Simulation summary

Compound; Space group; Case; Method; Result
ZrTa2C3; Immm; (001) surface, 9.6 Å film; GGA-PBE; density of states within about 0.2 eV of the Fermi level 0.348 states/eV per atom
tetragonal WSi2; -; neutral interstitial hydrogen atom, simulation box of 27 atoms; GGA-PBE; density of states within about 0.4 eV of the Fermi level 0.151 states/eV per atom
BaCl2; -; (10-10) film, about 14 Å thick, with I for the outermost Cl; PBEsol+SOC; electron affinity 2.91 eV
monoclinic Hf3W3C5; Cm; tantalum replacing hafnium (site 1 of 2), with 16.7% tantalum; revPBE; density of states within about 0.4 eV of the Fermi level 0.356 states/eV per atom